Calculated properties

With HISS, we obtain for the Mo$_2$Nb$_3$W$_2$ (10$\bar{1}$1) surface (space group R$\bar{3}$m) (thickness t = 11.5 Å) a N(E) within ~0.2 eV of E$_F$ of 0.645 states/eV per atom.
With HSE06 hybrid DFT, we obtain for the CSc$_6$Si$_2$ (111) surface (space group Fm$\bar{3}$m) (thickness t = 10.0 Å) a N(E) within ~0.2 eV of E$_F$ of 0.675 states/eV per atom.